First-principles data

Sn<sub>2</sub>CGe (space group Pm, #6) (3 GPa) was studied in PW91 (remark: doubtful), where its density of states within about 0.2 eV of the Fermi energy equals 0.360 states/eV per atom.